pristine tungsten (110) substrate, O atom (bonded to H and S) of intact adsorbed MeSO3H, adsorbate coverage of 0.88 per nm² / RPBE ΔSCF on r2SCAN+rVV10 geometries (remark: not checked against measurements; at best metastable, as a reacted form is lower) / core-level O 1s binding-energy shift (relative to O bonded to H and S in gaseous MeSO3H, after adding the adsorbate-free surface's work function) -2.30 eV
Si4O5N2 on Si(001), O atom (bonded to 2 Si at 1.60 to 1.61 Å with an angle of 153°; 3.2 Å from the defect's centre; 2.8 Å into the amorphous Si4O5N2 from the interface) at a Si dangling bond (backed by three Si, a model of the Pb1 centre) with added F (charge 0; 0.4 Å into the Si from the interface) in a stack / PBEsol ΔSCF on HSE06 geometries (remark: atoms' shifts narrowly missed their lab check; one small model of the interface) / core-level O 1s binding-energy shift (relative to the mean line inside the amorphous Si4O5N2 without the defect) -0.38 eV / initial-state part of the O 1s shift (relative to the mean line inside the amorphous Si4O5N2 without the defect) -0.36 eV / final-state (screening) part of the O 1s shift (relative to the mean line inside the amorphous Si4O5N2 without the defect) -0.02 eV
amorphous Al2O3 film on a β-Ga2O3(-201) substrate, O atom (bonded to 1 H at 1.00 Å and 2 Al at 1.76 to 1.80 Å; bonded to the added H; 1.2 Å into the amorphous Al2O3 from the interface) at an O vacancy with added H (charge +3; 1.6 Å into the amorphous Al2O3 from the interface) in a stack / r2SCAN ΔSCF on HSE06 geometries (remark: atoms' shifts narrowly missed their lab check; one small model of the interface; the glass has partly ordered; includes a wider rearrangement of the stack; atoms move off their sites; the passivant doesn't stay bonded at the defect; includes this model's interface dipole) / core-level O 1s binding-energy shift (relative to the mean line inside the β-Ga2O3 without the defect) 2.67 eV
amorphous-phase In2O3, O atom (neighbours In at 2.08 Å (which has 5 O), In at 2.20 Å (6 O), In at 2.29 Å (5 O), In at 2.45 Å (6 O); 2.32 Å from the defect) at an O vacancy (charge +2; the missing O was bonded to 4 In; nearest metals In at 2.5 Å, In at 2.5 Å, In at 2.5 Å, In at 2.7 Å and In at 3.5 Å) / HSE06 ΔSCF on r2SCAN geometries (remark: not checked against measurements; a learned potential made the glass; without the cell's charged background, about 0.2 eV higher per unit of positive charge) / core-level O 1s binding-energy shift (relative to its element's mean in the defect-free film) 0.11 eV
wurtzite BeO [P63mc], B on Be's site next to interstitial H, charge 0, atom: O with 1 B at 1.52 Å and 3 Be at 1.67 to 1.73 Å, 1.5 Å from the defect / PBEsol ΔSCF on r2SCAN geometries (remark: such values missed their lab check) / core-level O 1s binding-energy shift (relative to the perfect crystal) 0.75 eV
amorphous InGaZnO4 with an amorphous SiO2 overlayer (model #2), O atom (bonded to 1 Si at 1.64 Å, 1 In at 2.11 Å and 1 Zn at 2.18 Å; 2.9 Å from the defect's centre; 0.4 Å into the amorphous InGaZnO4 from the interface) at N on O's site with added H (charge 0; 0.6 Å into the amorphous InGaZnO4 from the interface) in a stack / r2SCAN ΔSCF on HSE06 geometries (remark: atoms' shifts narrowly missed their lab check; one small model of the interface) / core-level O 1s binding-energy shift (relative to the mean line inside the amorphous InGaZnO4 without the defect) 0.69 eV
orthorhombic-phase Hf0.5Zr0.5O2 layer contacted on both sides by tungsten (001), O atom (bonded to 2 Hf at 2.12 to 2.26 Å and 2 Zr at 2.17 to 2.23 Å; 3.6 Å from the defect's centre; 4.1 Å into the orthorhombic Hf0.5Zr0.5O2 from the electrode's outer plane that the polarization points towards) at interstitial H (1.4 Å outside the electrode's outer plane that the polarization points towards) in a stack / r2SCAN ΔSCF (remark: atoms' shifts narrowly missed their lab check; one small model of the interface) / core-level O 1s binding-energy shift (relative to the same atom without the defect) 0.06 eV
amorphous Al2O3 on amorphous In3GaZn2O8, O atom (bonded to 3 Al at 1.76 to 1.79 Å; 1.4 Å into the amorphous Al2O3 from the interface) in a stack / r2SCAN ΔSCF on HSE06 geometries (remark: atoms' shifts narrowly missed their lab check; one small model of the interface) / core-level O 1s binding-energy shift (relative to the mean line inside the amorphous Al2O3) 0.68 eV